formula; case; functional; remark; result
unpassivated (110) face of rutile-structured SnO2; ordered monolayer of the sulfonic acid C4H10O3S (R-SO3H → RSO3* + H*, R = butyl, H* on a surface anion), 2.33 molecules per nm², 1 per cell; rev-vdW-DF2; "this kind of calculation missed its lab check; sensitive to the slab's thickness; such changes were mostly too negative"; change in work function on coating (the step in the vacuum level, with no band bending) -1.96 eV
bare Al(111); "C atom (bonded to 3 H and N; one of 6 alike) of intact adsorbed HfCp(NMe2)3, coverage 0.91 per nm²"; RPBE ΔSCF on r²SCAN+rVV10 geometries; "not checked against measurements; the hole is probably overscreened in this small cell; a charge-transfer final state, so the main line may lie higher"; core-level C 1s binding-energy shift (relative to C bonded to 3 H and N in gaseous HfCp(NMe2)3, after adding the adsorbate-free surface's work function) 0.27 eV